Formula  Case  Functional  Remark  Result
reaction Ni(dmap)2* → Ni(dmap)* + dmap* on Ni/Si-terminated NiSi(111)  dmap: 1-dimethylamino-2-propoxide  RPBE//rev-vdW-DF2  the surface itself rearranges; DFT didn't follow the whole path  activation energy from the adsorbed reactant 0.00 eV; ETS − E(gas-phase reactant) -0.40 eV
loss of one H atom from adsorbed RuH(PF2)2(PF3) to the Ru(0001) surface, leaving Ru(PF2)2(PF3)* and H*  -  rev-vdW-DF2  this method missed its lab check  activation energy from the adsorbed reactant 0.19 eV
cyclo[C(CH3)CH2CH2CHCHCH]* → cyclo[C(CH3)CH2CHCHCHCH]* + H* on Mo(110)  -  r²SCAN+rVV10//rev-vdW-DF2  the same calculation in rev-vdW-DF2 missed its lab check  activation energy from the adsorbed reactant 0.29 eV; ETS − E(gas-phase reactant) -2.65 eV
dissociation of adsorbed SiH2F into adsorbed SiH2 and adsorbed F on the Si-terminated (021) surface of C49-TiSi2 (indexed with a < c < b)  -  optB88-vdW//rev-vdW-DF2  the same calculation in rev-vdW-DF2 missed its lab check  activation energy from the adsorbed reactant 0.85 eV
CH3CH(CH3)NCHCHNC(CH3)CH3* dissociation to CH3CH(CH3)NCHCHNC(CH2)CH3* + H* on the CoAl(110) surface exposing both Al and Co  -  RPBE//rev-vdW-DF2  the program warned about an electronic state  activation energy from the adsorbed reactant 0.80 eV
the reaction SiH* → H* + Si* on Si-terminated tetragonal WSi2(112)  -  rev-vdW-DF2  this method missed its lab check  activation energy from the adsorbed reactant 0.31 eV
Rh(CF3C(O)CC(CF3)O)* → Rh* + CF3C(O)CC(CF3)O* on Rh(111)  -  RPBE//rev-vdW-DF2  -  activation energy from the adsorbed reactant 0.24 eV
reaction Ni(iPr-amd)2* → Ni(iPr-amd)* + iPr-amd* on Ni-terminated δ-Ni2Si(100) (axes b < a < c)  iPr-amd: N,N'-diisopropylacetamidinate  RPBE//rev-vdW-DF2  DFT didn't follow the whole path; the reactant is unbound in this method, so this means little  activation energy from the adsorbed reactant 0.37 eV
decomposition of CH2NH2* to CHNH2* and H* on the Sc/Si-terminated (010) surface of ScSi indexed with c < a < b  -  r²SCAN+rVV10//rev-vdW-DF2  the same calculation in rev-vdW-DF2 missed its lab check  activation energy from the adsorbed reactant 1.76 eV
AlClF2* dissociation to AlF2* + Cl* on the NiAl(110) surface exposing both Al and Ni  -  optB88-vdW//rev-vdW-DF2  the same calculation in rev-vdW-DF2 missed its lab check; the saddle has no imaginary mode on a rigid slab  activation energy from the adsorbed reactant 0.61 eV; ETS − E(gas-phase reactant) -1.36 eV
the reaction CH3OH* → CH3* + OH* on Ir(111)  -  RPBE//rev-vdW-DF2  -  activation energy from the adsorbed reactant 2.28 eV; ETS − E(gas-phase reactant) 2.24 eV
reaction AlH2(hfac)* → AlH(hfac)* + H* on Al-terminated θ-CuAl2(001)  hfac: hexafluoroacetylacetonate  rev-vdW-DF2  this method missed its lab check  activation energy from the adsorbed reactant 0.54 eV; ETS − E(gas-phase reactant) -2.18 eV